{"compound": "VSnS2Se2", "system": "atomically thin sheet, -0.75% in-plane uniaxial strain perpendicular to the shortest lattice vector", "method": "GGA-PBE", "unit-cell edge length a [Å]": 3.479, "unit cell dimension b [Å]": 6.463, "average nearest-neighbor distance [Å]": 2.480, "thickness t measured between outermost atomic centres [Å]": 3.266, "distance from sulfur to the closest atom in its first coordination shell [Å]": 2.408, "distance from S to its farthest first-shell neighbor [Å]": 2.611}